Simulation summary

| crystal | space group | theory | remark | hole effective mass mh* harmonically averaged over directions [m₀] |
|---|---|---|---|---|
| hafnium titanium tin sulfide Hf2TiSnS8 | C2/m | optB88-vdW | - | 0.672 |
| AlGa3S4Se2 | Cm | r²SCAN | doubtful | 0.825 |